First-principles data

compound, case, theory, remark, result
"(Mg, Zr)-codoped w-AlN with Mg on 25% and Zr on 25% of cation sites", "zero stress, one Al24Mg12Zr12N48 special quasirandom structure (SQS)", HSE06 on r2SCAN+rVV10 geometries, this method missed its lab check, calculated band gap (counting any defect levels) 2.87 eV
Bi migration along the Σ9 (221)[1-10] symmetrical tilt grain boundary in fcc Cu, -, GGA-PBEsol, the same calculation in r2SCAN missed its lab check; may depend on the cell's width, "activation energy including any defect formation (along [11-4]) 1.83 eV; activation energy in the easiest direction minus the bulk's -0.47 eV; activation energy in the easiest direction minus the bulk's, plus the segregation energy -1.63 eV"
Si, "Cd_Si defect, charge +1, spin 3/2, about Td symmetry, nucleus: Si with 4 Si at 2.35 to 2.36 Å, 9.73 Å from the atom with the most spin, mean of 12 alike", HSE06 hybrid DFT, -, net spin on the atom (in its Voronoi cell) 0.009 electrons; net p spin on the atom (in its PAW sphere) 0.004 electrons
gas-phase dissociation SnHEt2⁺ → SnHEt + C2H5⁺, -, ωB97M-V//ωB97X-D3(BJ), not checked against measurements, dissociation energy at 0 K 3.04 eV